{"compound": "SiO2 on pseudomorphic Si0.75Ge0.25(110) with the in-plane lattice constant of Si", "system": "Si dangling bond (backed by three Si, a centre of the Pb family) near the interface, 0.7 Å into the Si0.75Ge0.25 from interface 2, total charge 0, reaction: Si-H → bare Si + H in a nearby bond", "method": "RPBE", "remark": "one path at one site in one model; the same calculation in HSE06 missed its lab check", "forward barrier height [eV]": 2.50, "activation energy of the reverse reaction [eV]": 0.60, "energy difference between final and initial states, E_f − E_i [eV]": 1.90}
{"compound": "HfO2 on SiO2 on Si(110)", "system": "Si dangling bond (backed by three Si, a centre of the Pb family) near the interface, 0.9 Å into the Si from interface 1, the upper (110) face of Si against SiO2, total charge 0, reaction: Si• + H2 → Si-H + H", "method": "HSE06", "remark": "one path at one site in one model; the released atom ends up bonded, not free; this method missed its lab check", "forward barrier height [eV]": 1.36, "activation energy of the reverse reaction [eV]": 0.98, "energy difference between final and initial states, E_f − E_i [eV]": 0.38}
{"compound": "O vacancy near the interface of monoclinic HfO2(001) on amorphous SiO2", "system": "2.2 Å into the amorphous SiO2 from interface 1, total charge 0, reaction: among the atoms of Si-Si + a free H atom, a step that breaks Si-Si and Si-O and forms Si-H", "method": "LC-ωPBE", "remark": "one path at one site in one model; a more direct path may be much lower; not checked against measurements", "forward barrier height [eV]": 0.10, "activation energy of the reverse reaction [eV]": 1.27}
{"compound": "As dangling bond with one As, one Ga and one In back-bond near the Al2O3/As-terminated In0.5Ga0.5As(001) interface", "system": "1.3 Å into the In0.5Ga0.5As from interface 1, the upper As-terminated (001) face of In0.5Ga0.5As against Al2O3, total charge 0, reaction: As-H → bare As + H in a nearby bond", "method": "RPBE", "remark": "one path at one site in one model; the bonds that change differ from those named; a higher saddle may be missing; not checked against measurements", "forward barrier height [eV]": 0.96, "activation energy of the reverse reaction [eV]": 0.62}
{"compound": "a regular Si-N bond near the interface of Si3N4 on the polar faces of GaN", "system": "1.1 Å into the amorphous Si3N4 from interface 2, the N face, (000-1), of GaN against Si3N4, total charge 0, reaction: Si-N + H2 → Si-H + H-N", "method": "HSE06", "remark": "one path at one site in one model; the bonds that change differ from those named; not checked against measurements", "forward barrier height [eV]": 2.35, "activation energy of the reverse reaction [eV]": 2.36, "energy difference between final and initial states, E_f − E_i [eV]": -0.01}
{"compound": "oxygen vacancy near the interface between a HfO2/SiO2 stack and Si0.75Ge0.25(001) strained to the silicon lattice", "system": "1.2 Å into the amorphous SiO2 from interface 1, the upper (001) face of Si0.75Ge0.25 against SiO2, total charge +1, reaction: among the atoms of Si-H-Si, a step that breaks Si-H and forms O-H", "method": "HISS", "remark": "one path at one site in one model; a more direct path may be much lower; not checked against measurements", "forward barrier height [eV]": 3.19}
{"compound": "defect-free O site near the all-amorphous interface of HfO2 on InGaZnO4", "system": "4.1 Å into the amorphous InGaZnO4 from interface 2, total charge +1, reaction: O-H → H on another O, sought towards the channel's middle", "method": "r²SCAN", "remark": "one path at one site in one model; not checked against measurements", "forward barrier height [eV]": 0.73}
{"compound": "O vacancy near the interface of a-Al2O3 on In2O3(001) in the bixbyite (Ia-3) structure", "system": "0.1 Å into the bixbyite In2O3 from interface 2, total charge 0, reaction: the O vacancy + H2 → 2 H on its cations", "method": "HSE06", "remark": "one path at one site in one model; may include a change elsewhere in the stack; more than one step, with one saddle converged; not checked against measurements", "forward barrier height [eV]": 1.15, "activation energy of the reverse reaction [eV]": 1.70}